First-principles data

## NiRhTa3V3 (R3, no. 146)
AM05 results
remark: doubtful: it includes the strain energy of another functional's geometry
mixing energy relative to V6RhNi and Ta6RhNi in the Pm-3 structure: 19.84 meV per atom

## ScRu2P2 (I4/mmm)
OFR2 results
density of states N(E) averaged over approximately E_F ± 0.4 eV: 0.383 states/eV per atom

## Al3As2In4Sb5 (Cm, no. 8), Sn_Al defect (next to 4 Sb), 1 out of 9
AM05 results
remark: doubtful: it includes the strain energy of another functional's geometry
energy of substitution: 0.6 eV

## ordered Nb3Se0.25S0.75 (Fm-3, no. 202)
SevenNet-l3i5 (machine-learned potential) results
VRH shear modulus G: 51.75 GPa
E_VRH: 142.4 GPa
maximum phonon frequency at Γ (simulation cell): 240.1 1/cm
VRH Poisson's ratio: 0.376
aggregate compressional wave velocity V_P: 5.681 km s⁻¹
isotropic aggregate V_S: 2.534 km s⁻¹

## Ca3F2Sn (Cmcm, no. 63), neutral V_Sn defect, 24 atoms per supercell
r2SCAN+D3(BJ) results
total spin magnetic moment of the cell: 2 μB
largest local magnetic moment (spin contribution): 0.042 μB

## Nb4AlC2P (P-6m2)
SevenNet-0 (machine-learned potential) results
c44: 69.62 GPa
VRH Poisson's ratio: 0.334
aggregate compressional wave velocity V_P: 6.161 km s⁻¹
isotropic aggregate V_S: 3.074 km s⁻¹
elastic Debye temperature θ_D: 422.6 K

## NbFe2Pd9 (P4/mmm), neutral Pd vacancy (site 1 of 4), 48-atom cell, from the pure elements
GGA-PBEsol results
remark: not the ground state
formation enthalpy: 2.0 eV

## Br3PbTl (Cmcm, no. 63)
GGA-PBEsol results
bulk elastic modulus: 23 GPa